Compound, Symmetry, System, Method, Remark, Result
wurtzite OZn, "P6_3mc, #186", "B-on-Zn substitution, q = +1, defect density 1×10²⁰ cm⁻³, without phonon-carrier scattering", PBEsol (partly with r2SCAN force constants) + T-matrix and Boltzmann transport, the same calculation in r2SCAN missed its lab check on dopants that give free carriers; the defect's scattering is probably a little low, mean phonon-defect scattering rate (1.5 THz) 2.7 ns⁻¹; mean phonon-defect scattering rate (2 THz) 7.1 ns⁻¹; mean phonon-defect scattering rate (3 THz) 40 ns⁻¹; mean phonon-defect scattering rate (4 THz) 59 ns⁻¹
Ge, -, "As_Ge defect, charge +1, defect conc. 1E20 cm-3, w/o free-carrier scattering", r2SCAN + T-matrix and Boltzmann transport, this method missed its lab check on dopants that give free carriers, mean phonon-defect scattering rate (0.5 THz) 0.00064 ns⁻¹; mean phonon-defect scattering rate (1 THz) 0.014 ns⁻¹; mean phonon-defect scattering rate (1.5 THz) 0.12 ns⁻¹; mean phonon-defect scattering rate (2 THz) 1.7 ns⁻¹; mean phonon-defect scattering rate (3 THz) 2.8 ns⁻¹; mean phonon-defect scattering rate (4 THz) 1.0 ns⁻¹
4H-SiC, -, "Zr_Si defect, 4H polytype, quasi-cubic Si site, charge q = 0, defect density 1 × 10²⁰ cm⁻³", HSE06 (partly with r2SCAN force constants) + T-matrix and Boltzmann transport, "the same calculation in r2SCAN missed its lab check; from a small supercell, whose images affect the defect strongly", mean phonon-defect scattering rate (2 THz) 1.1 ns⁻¹; mean phonon-defect scattering rate (3 THz) 13 ns⁻¹; mean phonon-defect scattering rate (4 THz) 320 ns⁻¹; mean phonon-defect scattering rate (6 THz) 130 ns⁻¹; mean phonon-defect scattering rate (8 THz) 87 ns⁻¹; mean phonon-defect scattering rate (12 THz) 71 ns⁻¹
B1 N1, F-43m, "P_B defect, neutral defects at 1e20 cm⁻³", HSE06 (partly with r2SCAN force constants) + T-matrix and Boltzmann transport, "the same calculation in r2SCAN missed its lab check; from a small supercell, whose images affect the defect strongly", mean phonon-defect scattering rate (3 THz) 0.25 ns⁻¹; mean phonon-defect scattering rate (4 THz) 0.87 ns⁻¹; mean phonon-defect scattering rate (6 THz) 6.6 ns⁻¹; mean phonon-defect scattering rate (8 THz) 50 ns⁻¹; mean phonon-defect scattering rate (12 THz) 160 ns⁻¹; mean phonon-defect scattering rate (16 THz) 150 ns⁻¹